When the Cr(110)/SiC(110) [F-43m] interface is calculated with r2SCAN+rVV10, the smallest cross-interface atomic separation is 2.15 Å and the dipole potential step across the interface is -0.46 eV. We ran r2SCAN+rVV10 on P-3m1 Sb2Te(0001) on F-43m SiC(110) and found that its smallest cross-interface atomic separation is 2.20 Å and its dipole potential step across the interface is -0.37 eV.